Calculated properties

Calculations on the reaction O-SiH3* + H2O2 → O-SiH2(OOH)* + H2 (co-reactant's ligand exchange; following O-H* + SiH3(NiPr2) → O-SiH3* + HNiPr2; the grafted Si is bonded to one O of the surface) on α-cristobalite SiO2(101) with 4.9 single silanols per nm² (1.63 nm² cell) with ωB97M-V//r2SCAN+rVV10 with a CCSD(T) cluster correction (remark: r2SCAN+rVV10 missed its lab check on barriers; a lower path may exist) yield an activation barrier (from the adsorbed state) of 1.53 eV, a transition-state energy (relative to the separated reactants) of 0.88 eV and a reverse barrier (from the adsorbed products) of 1.94 eV.

Calculations on the reaction SnCl4 → SnCl3* + Cl* (opening one of the surface's Si-Si bonds) on Cl-capped silicon (100)-(2×1) surface, one Cl on each atom of the dimers (surface cell area 1.18 nm²) with HSE06-D3(BJ)//r2SCAN+rVV10 (remark: r2SCAN+rVV10 missed its lab check on barriers; a lower path may exist; its electronic state is in doubt) yield an activation barrier (from the adsorbed state) of 2.44 eV and a transition-state energy (relative to the separated reactants) of 2.03 eV.